DFT results

## GaAs (gallium(III) arsenide), (110) film, ~8 Å thick, outermost As replaced by Sb
r2SCAN results
ionization potential: 4.66 eV

## TaTi3Si3Ge [Pmm2], Zr substituting for Ti (Zr(Ti)) (site 2 of 3), doped with 16.7% zirconium, biaxially strained by -1.2% in the ordered crystal's own (001) plane
PBEsol results
density of states within about 0.4 eV of the Fermi level: 0.552 states/eV per atom

## PaC2 [I4/mmm], (001) surface, 12.2 Å film
r²SCAN+SOC results
density of states within about 0.2 eV of the Fermi level: 0.888 states/eV per atom

## MgCdZnTe3 (10-10) [P6_3mc], 11.6 Å thin film
PBEsol results
calculated smallest direct gap: 1.552 eV

## B27-titanium monoboride
r²SCAN+SOC results
density of states within about 0.4 eV of the Fermi level: 0.486 states/eV per atom

## GeC (germanium carbide) [R-3m], (11-20) slab, 13.0 Å thin film
PBE results
mean distance to the nearest neighbour: 1.750 Å
distance between the film's outermost nuclei: 11.83 Å
shortest distance between two atoms: 1.328 Å

## GeSiO4 (010) [Cmmm], 12.3 Å thin film
MS2 results
ionization potential: 7.99 eV

## Ta3NbO10 [Pm]
PBE results
energy of mixing from Ta2O5 and Nb2O5 in the Pbam structure: 0.828 meV/atom

## MoWFe2Ga4Ge4 [I-42m]
LDA results
magnetic moment: 0.35 μB/atom

## SnSi3 (11-20) [R3m], 6.1 Å layer with hydrogen surface passivation
HSEsol results
calculated band gap: 2.03 eV

## full-Heusler MnRh2Ti
r2SCAN results
density of states within about 0.4 eV of the Fermi level: 0.304 states/eV per atom
spin polarisation near the Fermi level: 19.27 %
largest spin moment on one atom: 3.942 μB

## PdSe2 (palladium diselenide) [Pa-3], neutral Se on the Pd site (Se(Pd)), cell size N_atoms = 24
PBE results
density of states within about 0.4 eV of the Fermi level: 0.550 states/eV per atom